At the DFT (PBE) level, a neutral missing Si atom (v_Si) (site 1 of 2) in ordered Ba0.5Sr0.5Si2 (P2/m, monoclinic) (24-atom cell) shows a density of states within about 0.4 eV of the Fermi level of 0.378 states/eV per atom.

According to DFT-LDA, SnBiSbTe4 (R3m, rhombohedral) has a volume of 31.8 Å³/atom.

According to revPBE, CaCo2P2(100) (I4/mmm, tetragonal) (3.9 Å film) has a net moment of 0.00 μB/atom.

At the DFT-LDA level, lithium aluminum hydride(110) (P-43m, cubic) (14.2 Å film) shows an electron affinity of 3.70 eV.

According to DFT (PBEsol), Zr2N2O (Cm, monoclinic) (remark: doubtful) has an energy of formation of -2.21 eV/atom.

At the DFT (PBEsol) level, LaMn2Si2(101) (I4/mmm, tetragonal) (3.7 Å film) shows a work function of 4.74 eV.

At the DFT (PBEsol) level, the (110) surface of CoRuAl2 (P4/mmm) (10.3 Å film) shows a mean distance to the nearest neighbour of 2.469 Å, a distance between the film's outermost nuclei of 8.304 Å and a shortest distance between two atoms of 2.389 Å.

At the DFT-LDA level, Ti2NbN3(010) (Immm, orthorhombic) (8.6 Å film) shows a work function of 3.34 eV.